First-principles data

Calculations on tetragonal La2AsO2 (P42/mnm) (no spin) with r2SCAN meta-GGA yield a D_calc of 5.57 g/cm³ and an atomization energy per atom of 6.22 eV atom⁻¹.

With HSE06 hybrid DFT, we obtain for GaCr2VO6 (C2/c) a V/N of 10 Å³ per atom.

With r2SCAN meta-GGA, we obtain for tetragonal Zn4P2BrCl (I-42m) a net magnetization of 0.0 μB/atom.

Calculations on the (100) surface of TiMo3C3 (Pmma) with r2SCAN meta-GGA (remark: on (100)) yield a r2SCAN H2O(g) dissociative chemisorption barrier of 0.00 eV.